First-principles data

rhombohedral GaBiO3 [R3c], (10-14) slab by r2SCAN+rVV10 => surface energy per unit area 1.2 J/m²
orthorhombic magnesium telluromolybdate [P21212], (001) slab by r2SCAN+rVV10 => surface energy per unit area 0.3 J/m²
orthorhombic Al2Cu3Ba [Cmcm], (530) slab by r2SCAN => surface energy per unit area 1.0 J/m²
Zn2Sn2SbAs3 [C2], (20-1) surface by r2SCAN+rVV10 (remark: may be polar) => surface energy per unit area 0.8 J/m²
orthorhombic Ho2TeS2 [Immm], (010) slab by r2SCAN => surface energy per unit area 0.5 J/m²
triclinic SnZnCu2Te2Se2 [P1], (101) slab by r2SCAN => surface energy per unit area 0.4 J/m²
hexagonal Sn2PtHf6 [P-62m], (21-30) slab by r2SCAN => surface energy per unit area 1.9 J/m²
La3Ni3Zn [Cmcm], (010) surface, no spin by r2SCAN => surface energy per unit area 0.9 J/m²